DFT (PBEsol) predicts that RbMnCl3 (P4/mbm) (remark: not the ground state; doubtful) has an effective mass of electrons of 1.16 mₑ.
DFT (PBEsol) predicts that K1 Na1 Rb1 Sb1 (P-3m1) has an effective mass of electrons of 0.11 mₑ.
r2SCAN+SOC predicts that Ba4 Ca1 F10 (I4/m) has an effective mass of electrons of 0.53 mₑ.
r2SCAN+D3(BJ) predicts that a two-dimensional (2D) nanosheet of Cr1 S2 (R3m) (4L) has an effective mass of electrons of 0.83 mₑ.